DFT results

Q: What does r²SCAN give for an O atom (bonded to 2 In and 2 Zn; 3.18 Å from the defect) at an O vacancy (charge 0; the missing O was bonded to 1 In, 1 Ga and 1 Zn; nearest metals Ga at 1.4 Å, Zn at 1.6 Å, In at 2.1 Å, Zn at 3.3 Å and Zn at 3.4 Å) in amorphous multicomponent oxide with In, Ga and Zn cations in a mole ratio of 5:1:3 (remark: such values missed their lab check; a learned potential made the glass)?
A: The ¹⁷O NMR quadrupolar coupling parameter C_Q is 3.13 MHz and the electric field gradient asymmetry parameter is 0.41.

Q: What does HSE give for an O self-interstitial adjacent to a Sn atom occupying a Ga lattice site in monoclinic Ga2O3 (charge 0, spin 1/2, on the Ga site with 6 O at a mean 2.00 Å, about C1 symmetry, nucleus: O with 3 Ga at 1.84 to 1.93 Å, 2.15 Å from the atom with the most spin) (remark: this charge is never the stable one)?
A: The isotropic ¹⁷O hyperfine constant A_iso is -56.8 MHz, the anisotropic part b of the ¹⁷O hyperfine interaction (A∥ = a_iso + 2b) is -29.5 MHz, the ¹⁷O quadrupole coupling constant is 4.02 MHz, the asymmetry parameter η is 0.37, the Voronoi atomic spin population ρ is 0.164 electrons and the Ns↑ − Ns↓ in the atom's PAW sphere is 0.008 electrons.

Q: What does PBEsol ΔSCF on r2SCAN+rVV10 geometries give for an F atom (in F5Mo; bonded to Mo; F-Mo 1.86 Å) of reacted MoF6 (split into F5Mo (on O and Y) and F (on Y)) on clean bixbyite Y2O3(111) surface (surface coverage 0.52 nm⁻²) (remark: its lab check passed, but had no case like this; other products may be lower; less sure, as electrons probably drifted into a level that the hole pulls down)?
A: The EB(F 1s) (adsorbate-free surface E_vac = 0, calibrated to one experimental line) is 689.60 eV.

Q: What does RPBE on rescaled rev-vdW-DF2 geometries give for substitutional H at a site 2.1 Å below the Mo(110) surface (H against the vacancy wall, formation of the vacancy counted) (remark: the same calculation in rev-vdW-DF2 missed its lab check on pure metals; metastable, as the impurity lies lower away from the site)?
A: The H-for-Mo substitution energy vs. ½ H2(g) and bulk Mo is 2.54 eV and the energy of the impurity at this site relative to the same kind of site 4.4 Å deep (negative means more stable here) is 0.01 eV.

Task: estimate the HSE06 on r2SCAN geometries result for an O atom (bonded to 2 Ga and 1 Zn; 3.86 Å from the defect) at interstitial H (charge -1; as H on metal; nearest metals Zn at 1.7 Å, Zn at 1.8 Å, Zn at 2.3 Å, Zn at 2.4 Å and Zn at 2.7 Å) in amorphous gallium-zinc oxide (1:1 Ga:Zn) (remark: such values missed their lab check; a learned potential made the glass; usually not the lowest form at this charge; includes a lasting rearrangement of the glass).
Answer: ¹⁷O NMR quadrupolar coupling parameter C_Q 5.87 MHz

Task: estimate the RPBE//r2SCAN+rVV10 result for the reaction O-AlMe(OiPr)* + O3 → O-Al(OiPr)(OOOMe)* (oxidant's insertion; following O-H* + AlMe2(OiPr) → O-AlMe(OiPr)* + CH4; the grafted Al is bonded to one O and one OH of the surface) on hydroxylated α-Al2O3(0001), with 15.3 bridging OH per nm² (1.37 nm² cell) (remark: not checked against measurements).
Answer: E_ads of the unreacted molecule (negative = bound) 0.03 eV

Q: What does PBEsol on r2SCAN geometries give for V interstitial in a-Ta50Si20N30 (initial guess: largest voids, structure relaxed, mean across sites) (remark: the same calculation in r2SCAN missed its lab check; a learned potential made the glass; an estimate, as the glass settled further at some sites; single hops understate the barrier to diffusion)?
A: The solution energy at the transition state of the lowest-barrier hop (bulk V reference) is 1.15 eV.

Task: estimate the HSE result for Cd on Ga's site next to interstitial H in zinc-blende GaP in F-43m (charge -1, spin 1/2, about C3v symmetry, nucleus: Ga with 4 P at 2.36 to 2.37 Å, 2.97 Å from the atom with the most spin, mean of 3 alike) (remark: this charge is never the stable one; the isotropic part lacks core polarization).
Answer: ⁶⁹Ga isotropic hyperfine coupling 33.5 MHz and dipolar hyperfine coupling T(⁶⁹Ga) (A∥ = A_iso + 2T) 0.26 MHz

Q: What does GGA-PBEsol give for the band of the O-H stretch of OH bonded to Ga and In (one mode per cell) at the reacting site before the step O-H* + TiCl4 → O-TiCl3* + HCl on amorphous InGaZnO4 with 6.9 OH per nm² (1.2 nm² cell) (remark: such values missed their lab check in r2SCAN+rVV10; one small patch, and a learned potential made the glass)?
A: The harmonic frequency is 3670 cm^-1.

Task: estimate the GGA-PBEsol result for the band of the bend of SiH bonded to three Si (8 modes per cell) beside the reacting site before the step SiCl4(g) → SiCl3* + Cl* (at two bonded surface atoms (bare Si and bare Si)) on Si(110) surface with all other sites capped by H (1.3 nm² per periodic cell) (remark: not checked against measurements).
Answer: IIR per cell (E ⊥ surface) 3.3 km/mol

Q: What does r²SCAN give for an O atom (bonded to 2 Ga and 1 Zn; 3.40 Å from the defect) at interstitial H (charge -1; as H on metal; nearest metals Ga at 1.5 Å, Zn at 2.2 Å, Ga at 2.7 Å, Ga at 3.0 Å and Ga at 3.3 Å) in amorphous gallium-zinc oxide (5:1 Ga:Zn) (remark: not checked against measurements; a learned potential made the glass; usually not the lowest form at this charge; includes a lasting rearrangement of the glass; without the cell's charged background, about 0.2 eV higher per unit of positive charge; with the core hole its sign may differ)?
A: The initial-state contribution to the O 1s binding energy shift from the average over O atoms in the defect-free film is -0.42 eV and the O 1s binding energy shift in the initial-state approximation, relative to the same atom without the defect is -0.39 eV.

Task: estimate the r²SCAN result for Hf migration by the vacancy mechanism in W in Im-3m (on W's site, paired with a vacancy of W) (remark: not checked against measurements).
Answer: Em (3D) 1.91 eV, peak energy of the highest impurity–vacancy exchange step, measured from the most strongly bound impurity–vacancy pair 1.17 eV and vacancy–solute binding energy, positive for attraction 0.11 eV